{"formula": "gas-phase reaction Ge2H6 → GeH2 + GeH4", "xc": "r2SCAN-D4//PBE0-D3(BJ)", "remark": "not checked against measurements", "heat of reaction at 298 K (ΔH, negative if exothermic) [kJ mol⁻¹]": 193.3}
{"formula": "gas-phase reaction Pb(OMe)4 → PbH(OMe)3 + HCHO", "xc": "PBE0-D3(BJ)", "remark": "not checked against measurements", "heat of reaction at 298 K (ΔH, negative if exothermic) [kJ mol⁻¹]": 60.3, "reaction entropy at 298 K and 1 bar [J/(mol K)]": 141}
{"formula": "gas-phase reaction MoOI4 → MoI4 + O", "xc": "ωB97M(2)//PBE0-D3(BJ)", "remark": "not checked against measurements", "ΔH_rxn at 298 K [kJ mol⁻¹]": 461.4}
{"formula": "the gas-phase reaction CH2CHNCH2 → CH2CH + CH2N", "xc": "optB88-vdW//PBE0-D3(BJ)", "remark": "not checked against measurements", "ΔH_rxn at 298 K [kJ mol⁻¹]": 359.7}